Q: What does r2SCAN give for rhombohedral La3SO3 in R-3?
A: The unit-cell parameter a is 7.016 Å and the c-axis lattice parameter is 20.79 Å.

Q: What does HSE12s give for monoclinic Ti8V4Pd3Au in Cm?
A: The mean density of states in a window of roughly ±0.4 eV centred on E_F is 0.640 states/eV per atom.